Calculations on MnGeTe3 (R-3) with r2SCAN+rVV10 yield a net spin moment of 0.8 Bohr magnetons per atom.
With r2SCAN, we obtain for Sc4IrCu2Ga (R-3m) a stiffness matrix element C11 of 181 GPa, a stiffness matrix element C12 of 81.9 GPa, a stiffness matrix element C13 of 63.1 GPa, a stiffness matrix element C33 of 203 GPa, a stiffness matrix element C44 of 48.1 GPa and a stiffness matrix element C14 of -14.7 GPa.